Calculated properties

Compound, Case, Functional, Remark, Transition-state Ta–Cl distance (reacting atoms) [Å], Transition-state Ta–W distance (reacting atoms) [Å], Transition-state Cl–W distance (reacting atoms) [Å]
bare tungsten(110), "reaction TaCl5 → TaCl4* + Cl* at a full inhibitor layer of butanethiol (bound by BuSH → C4H9* + S* + ½ H2; 2.7 per nm²), less one molecule per cell,, surface cell area 1.48 nm²", r2SCAN+rVV10, "an unconfirmed saddle; the inhibitors move aside, over an unknown barrier", 3.69, 2.73, 2.52